* 1T-HfS2 (P-3m1), Li-for-Hf substitution (Li_Hf): r2SCAN+rVV10 Bader charge on Li for defect charge state q = +1 0.87 e, Bader charge on Li for defect charge state q = -1 0.88 e, Bader charge on Li for defect charge state q = -3 0.89 e